MgO (#225), defect pair of N replacing O and B replacing Mg, charge -1, spin 1/2, about Cs symmetry, nucleus: B with 1 N at 1.42 Å, 1 O at 1.50 Å and 1 Mg at 2.38 Å, part of the defect and with the most spin / PBEsol on HSE06 geometries (remark: this charge is never the stable one) / ¹¹B Fermi contact term A_iso: 664 MHz / dipolar hyperfine coupling T of ¹¹B (A∥ = a_iso + 2T): 27.6 MHz / boron-11 quadrupole coupling constant (QCC): 3.04 MHz / Voronoi atomic spin population ρ: 0.571 electrons